wurtzite AlN(0001) thin film sandwiched between MoSi₂(110) electrodes under short-circuit conditions, 8 cation planes thick, tetragonal MoSi2 strained to fit the film, abrupt single-domain model, polarized from bottom to top, with one N moved from the film's outermost layer into the electrode at the top interface, one per 75 Å², neutral cell by spin-polarized r²SCAN+rVV10 on geometries relaxed without spin (remark: not checked against measurements; an electrode reconstructed; includes the electrode's rearranging) → E(N moved into electrode) − E(N on its original site) 4.84 eV